Computed values

r2SCAN+rVV10 gives monoclinic Pt2WSe4Te2 (C2/m, No. 12) a bulk modulus of 45 GPa.
SevenNet-0 (machine-learned potential) predicts that ZnBi2ZrO6 (R3) has a bulk modulus of 75 GPa.
HSE12 gives NbOsAs (F-43m) a bulk modulus of 232 GPa.
PBEsol gives monoclinic Y4N2Br5Cl (Cm, No. 8) a bulk modulus of 19 GPa.